First-principles data

compound  space group  method  remark  energy of mixing from Ga4PAs2Sb and Ga4PAs2Bi in the P-4m2 structure [meV/atom]
Ga8P2As4BiSb  I-42m, No. 121  LDA  doubtful: it includes the strain energy of another functional's geometry  0.590